DFT results

Within r²SCAN, Fe5Al6Si2 [I-43m] is found to have a density of 4.99 g/cm3, a decomposition energy (negative if stable) of 99 meV atom⁻¹, an E_coh of 4.34 eV/atom and an electronic density of states at the Fermi level N(E_F) of 0.33 per eV per atom.
tetragonal ZnTc₄W₂Hf₃ [P4mm] was studied in r²SCAN, where its density equals 13.79 g/cm3, its decomposition energy (negative if stable) equals 55 meV atom⁻¹, its E_coh equals 6.48 eV/atom and its electronic density of states at the Fermi level N(E_F) equals 0.26 per eV per atom.